Q: What does r2SCAN+rVV10 give for Tl₂Ca₃Br₈ (thallium calcium bromide) (C2/m)?
A: The VB1–VB2 splitting is 0.08 eV.